PBEsol run on RbAlO2 (space group I-42d) finished: Debye temperature from elastic constants = 379.1 K
HSE06 run on K2 O6 Ru1 Ta1 (space group Fm-3m) (remark: not the ground state; doubtful: it includes the strain energy of another functional's geometry) finished: formation enthalpy = -2.0 eV/atom
PBEsol run on LiBaIrH6 (space group F-43m) finished: elastic constant C11 = 66.15 GPa, elastic constant C12 = 24.08 GPa, elastic constant C44 = -394.4 GPa
PBEsol+D4 run on cubic CdS (space group F-43m) finished: extraordinary minus ordinary refractive index = 0.000 [experimental value: CdS (P63mc): size of the birefringence = 0.018 (single crystal, at 650 nm)]
HSEsol+SOC run on TaV3CN (space group Cm) (remark: doubtful: the cells may differ in a second way, such as a distortion that only some of them made, so their differences needn't come from the stated change) finished: D(E) averaged from about 0.2 eV below to about 0.2 eV above EF = 0.443 states/eV per atom
PET-OMAD-S (machine-learned potential) run on ordered Rb0.5Li0.5CuBr2 (space group I222) finished: cell volume per atom = 28 Å³ per atom
r²SCAN run on Ag6 B1 Mg2 (space group Fm-3m) finished: intrinsic resistivity at 300 K = 19 μΩ-cm
BEEF-vdW run on Ga1 Nb1 O4 (space group C2/m) finished: formation enthalpy = -2.4 eV/atom